We ran r2SCAN+rVV10 on Pm-3m K3AuO(110) on F-43m SiC(110) and found that its work of separation is 1.76 J/m², its shortest distance across is 1.66 Å and its interface dipole is -4.89 eV.
When La on Si(001) is calculated with r2SCAN, the interface energy is -1.81 J/m².
We ran r2SCAN on TiSb2 on InAs(001) and found that its interface energy is 0.77 J/m².
When Si3N4 (10-10) [P31c]/FeCo (110) [Pm-3m] is calculated with r2SCAN+rVV10 (remark: this method missed its lab check), the static permittivity of the film's bulk crystal along the normal is 7.84 and the electronic permittivity of the film's bulk crystal along the normal is 4.07.
When the interface of β-AlIn0.5Ga0.5O3 with β-Ga2O3, pseudomorphic on β-Al0.25Ga1.75O3(−201) is calculated with a dielectric-dependent hybrid with spin–orbit coupling, the electron barrier from the first layer into the second is -0.248 eV, the calculated first layer's gap is 5.113 eV and the calculated second layer's gap is 5.118 eV.
We ran r2SCAN+rVV10 with HSE06 band edges on Fd-3m Ge(100) on I4mm Pb2ZrTiO6(110) [perovskite (100)] and found that its valence offset (film less substrate) is 2.95 eV.
We ran r2SCAN+rVV10 with HSE06 band edges on a NdS (100) [Fm-3m]/ScPtSb (100) [F-43m] stack (remark: this method failed a lab check: a barrier's change between two metals on one substrate; 4f levels left out) and found that its electron barrier is 0.72 eV and its hole barrier is 0.06 eV.
We ran r2SCAN+rVV10 on Fm-3m TaC(100) on Pca21 ZrO2(100) (remark: this method failed a lab check: work of separation) and found that its work of separation is 2.06 J/m².